Calculated properties

formula & space group & system & experiment & theory & result \\
\hline
alpha-Si$_{3}$N$_{4}$(11-20) surface & - & terminated by a half-occupied layer of N, with Si beneath & Si3N4 (phase not stated): mean surface energy 1.8 J/m² (clean powder) & r2SCAN & mean surface energy γ 2.67 J/m2; E$_{SS}$ − E$_{V}$ (filled surface states) 1.51 eV; unoccupied surface-state depth (E$_{c}$ − E$_{ss}$) 2.68 eV; average isotropic surface stress (positive = tensile) 1.2 N/m \\
La$_{21}$Mn$_{8}$C$_{12}$Bi$_{7}$(111) surface & Fm-3m & La-terminated, with Mn beneath and, on the other side, Mn-terminated, with 3 C beneath & - & r2SCAN & mean surface energy γ 0.94 J/m2; average isotropic surface stress (positive = tensile) 0.8 N/m \\
NiCoCr4S8 & F-43m & (100) surface, ending in Cr2S4 over Co, Cr2S4 and Ni and, on the other side, ending in Ni over Cr2S4 & - & r2SCAN & mean surface energy γ 0.80 J/m2; average isotropic surface stress (positive = tensile) 0.3 N/m \\
Y3HfRh4 & P4/mmm & (001) surface, ending in Y over Rh and, on the other side, ending in Rh over Hf & - & r2SCAN & mean surface energy γ 1.79 J/m2; average isotropic surface stress (positive = tensile) 0.2 N/m \\
NbSe$_{3}$(001) surface & P2$_{1}$/m & Se-terminated, with 2 Se and Nb beneath and, on the other side, Se-terminated, with Se and Se beneath & - & r2SCAN+rVV10 & mean surface energy γ 0.38 J/m2; average isotropic surface stress (positive = tensile) 0.3 N/m \\
ScRhZn$_{4}$(100) surface & F-43m & terminated by 2 Zn, with Sc beneath and, on the other side, Rh-terminated, with 2 Zn beneath & - & r2SCAN & mean surface energy γ 1.84 J/m2; average isotropic surface stress (positive = tensile) 1.9 N/m \\
MnFe$_{6}$Ga(10-11) surface & P-6m2 & terminated by a half-occupied layer of Fe, with 2 Fe and FeGa beneath and, on the other side, terminated by a half-occupied layer of Fe, with MnFe beneath & - & r2SCAN & mean surface energy γ 2.17 J/m2; average isotropic surface stress (positive = tensile) 0.8 N/m \\
WGaSr$_2$O$_6$ (011) & P2$_1$/c, monoclinic & terminated by a half layer of Ga over SrO$_2$ & - & r2SCAN+U & mean surface energy γ 0.67 J/m2; average isotropic surface stress (positive = tensile) 0.2 N/m \\
Zr$_{2}$Sb(101) surface & I4/mmm & Zr-terminated, with Zr and Sb beneath and, on the other side, Zr-terminated, with Sb beneath & - & r2SCAN & mean surface energy γ 1.68 J/m2; average isotropic surface stress (positive = tensile) 1.0 N/m \\
CeNiAl4 & Cmcm & (001) surface, ending in Al over Al and CeNiAl and, on the other side, ending in Al over CeNiAl & - & r2SCAN & mean surface energy γ 1.64 J/m2; average isotropic surface stress (positive = tensile) 0.9 N/m \\
YRu4P12 & Im-3 & (110) surface, ending in half a plane of P over 2 P & - & r2SCAN & mean surface energy γ 1.62 J/m2; average isotropic surface stress (positive = tensile) 0.4 N/m \\
ZnIn$_{2}$SnAs$_{4}$(110) surface & I-42m & ZnSnAs$_{2}$-terminated, with As beneath and, on the other side, As-terminated, with 2 In beneath & - & r2SCAN+rVV10 & mean surface energy γ 0.74 J/m2; average isotropic surface stress (positive = tensile) 0.6 N/m \\
Mg2TeS & I-42d & (101) surface, ending in half a plane of Te over Mg & - & r2SCAN+rVV10 & mean surface energy γ 0.69 J/m2; E$_{SS}$ − E$_{V}$ (filled surface states) 0.80 eV; average isotropic surface stress (positive = tensile) 0.4 N/m \\
Ba$_{4}$Y$_{2}$Cu$_{5}$FeO$_{14}$(130) surface & Cmmm & O-terminated, with O, O, O, BaCu and YCu beneath and, on the other side, O-terminated, with O and O beneath & - & r2SCAN & mean surface energy γ 1.11 J/m2; average isotropic surface stress (positive = tensile) 0.8 N/m \\
Sr3Pt2O6 & C2/c & (001) surface, ending in O over SrPt and, on the other side, ending in Sr over O & - & r2SCAN & mean surface energy γ 1.39 J/m2; average isotropic surface stress (positive = tensile) 0.9 N/m \\
CuCo$_{4}$GaS$_{8}$(110) surface & F-43m & terminated by 2 S, with 2 Co beneath and, on the other side, CuCo$_{2}$GaS$_{4}$-terminated, with 2 S beneath & - & r2SCAN & mean surface energy γ 1.11 J/m2; average isotropic surface stress (positive = tensile) 0.2 N/m \\